(110)-oriented CsCl-type AuLu surface, thickness t = 10.0 Å by PBE -> E_vac − EF 3.6 eV
(11-20)-oriented Sn2GeSi surface [P3m1], 8.6 Å slab, dangling bonds saturated with H by PBEsol -> calculated energy band gap 1.0 eV
AlGa2InO6 [R3], Cd replacing Al, substituted fraction x = 1/4 by LDA -> calculated largest gap near EF 1.956 eV, calculated HOMO-LUMO gap 0.000 eV
Mo2SSeTe2 [P3m1], neutral vacancy on the S sublattice, 24-atom supercell by PBE+D3(BJ) (remark: doubtful) -> total spin moment per cell 0.240 μB, largest local magnetic moment (spin contribution) 0.073 μB
Sn3SiGe4 [P-43m] by PW91 -> cell volume per atom 28 Å³/atom
WIn3Al3O12 [R3] by PBEsol -> mh* (harmonic average over directions) 6.087 m_0, E_mix (ref. Al6WO12 and In6WO12, both R-3) 51.74 meV atom⁻¹
(100)-oriented NiPtGe2 surface [Pmn2_1], thickness t = 5.4 Å by WC -> average DOS within approximately ±0.4 eV of the Fermi level 0.521 states/eV per atom
(100)-oriented Ga3P2As surface [I-4m2], thickness t = 5.8 Å by HSE06@PBE -> calculated energy band gap 0.9 eV
SnSi3 [R3m], (11-20) surface, 4.1 Å film, hydrogen-capped by PBE -> ionisation energy 5.1 eV
InScY6N8 [C2/m], Zr replacing Y (site 2 of 3), substituted fraction x = 1/12 by PBE -> unit-cell parameter a 22.19 Å, cell length b 3.407 Å, lattice constant c 5.914 Å, average distance from the impurity site to the 6 nearest atoms 2.328 Å, ΔV_atom/V_atom -1.557 %
L10 PtPd by PBEsol -> ΔE_mix vs. Fm-3m Pd and Fm-3m Pt -27.68 meV atom⁻¹, isotropically averaged Drude plasma energy 7.393 eV, ħω_p,ab 7.536 eV, bare c-axis plasma frequency ωp,c 7.098 eV, (ρλ)_avg over directions 4.274 10⁻¹⁶ Ω m², basal-plane ρλ 4.164 10⁻¹⁶ Ω m²
rock-salt HfC, Zr replacing Hf, substituted fraction x = 1/16 by PBEsol -> unit-cell parameter a 4.621 Å, average distance from the impurity site to the 6 nearest atoms 2.319 Å, ΔV_atom/V_atom 0.183 %